DFT results

With r2SCAN, we obtain for La2YAl3O9 (P-3m1, no. 164) (+1.6% uniaxial strain along [11-20]) a V/N of 10.7 A^3/atom.

Calculations on Y2Al3BN6 (Cm) with PBE yield a V/N of 12.4 A^3/atom.

Calculations on NbTiN2 (P4/mmm, no. 123) (+1% biaxial strain in the (100) plane) with MACE-MPA-0 (machine-learned potential) yield a V/N of 10.4 A^3/atom.

With PBEsol, we obtain for VMoN2 (P3m1, no. 156) (-1.5% biaxial strain in the (0001) plane) an electronic density of states near the Fermi level (within about 0.2 eV) of 0.379 states/eV per atom, a total energy per atom referenced to zero strain of 9.909 meV per atom and a mean in-plane stress (negative in compression) of -11.64 GPa.